DFT results

r²SCAN+rVV10 predicts that TlPbTe2F2 (P2_1/m, No. 11) has an E_f of -1.30 eV atom⁻¹.
r²SCAN+rVV10 predicts that CsBaScBr6 (P21) has an E_f of -2.21 eV atom⁻¹.
r²SCAN+rVV10 gives TlPbSeCl (P4/mmm, No. 123) an E_f of -0.82 eV atom⁻¹.
r²SCAN+rVV10 gives Zr4C2NH (R-3m) an E_f of -1.17 eV atom⁻¹.
PBE predicts that Y2Pt3Ga (R-3m, No. 166) has an E_f of -1.08 eV atom⁻¹.
optB86b-vdW predicts that monoclinic AlNbO4 (C2/m, No. 12) has an E_f of -3.00 eV atom⁻¹.
r²SCAN+rVV10 predicts that In3AsSe2S (R3m, No. 160) has an E_f of -0.58 eV atom⁻¹.
r²SCAN+D4 gives Cu2ZrCl6 (C2, No. 5) an E_f of -1.47 eV atom⁻¹.
PBE predicts that LiCuHfSe3 (Cmc2_1, No. 36) has an E_f of -1.01 eV atom⁻¹.
r2SCAN gives PbReO4Cl (P3m1) an E_f of -1.64 eV atom⁻¹.
r2SCAN gives CdGe2O5 (P-1) an E_f of -1.71 eV atom⁻¹.
r²SCAN+rVV10 predicts that Na2S2O3 (Cm) has an E_f of -1.58 eV atom⁻¹. Experimentally, Na2S2O3 (monoclinic, P21/c) has a formation enthalpy of -1117 kJ/mol (298 K).
r2SCAN predicts that RbSbF4 (P2_1/m, No. 11) has an E_f of -2.74 eV atom⁻¹.
HSE06 gives Na5AlS4 (P-42m, No. 111) an E_f of -1.21 eV atom⁻¹.
HSE06 predicts that BiAlTeO6 (P6_322, No. 182) has an E_f of -1.67 eV atom⁻¹.
r2SCAN predicts that B2 TiPt (Pm-3m, No. 221) has an E_f of -0.83 eV atom⁻¹.
HSE06 gives LiGaSiO4 (I-4, No. 82) an E_f of -2.46 eV atom⁻¹.
PBEsol gives Nb2GaSb3 (P-4m2, No. 115) an E_f of -0.32 eV atom⁻¹.
r²SCAN+rVV10 gives CsCu3S2 (P-3m1, No. 164) an E_f of -0.59 eV atom⁻¹.
r2SCAN predicts that LaCuAl3 (I4mm, No. 107) has an E_f of -0.51 eV atom⁻¹.
r²SCAN+rVV10 gives CsGeSbCl6 (R3m, No. 160) an E_f of -1.33 eV atom⁻¹.
r2SCAN predicts that Zr5Ir3N (I4/mcm, No. 140) has an E_f of -0.97 eV atom⁻¹.
r2SCAN predicts that UBeB12 (F-43m, No. 216) has an E_f of -0.21 eV atom⁻¹.
r2SCAN predicts that ordered Na0.5Li1.5Ge (Pnma, No. 62) has an E_f of -0.35 eV atom⁻¹.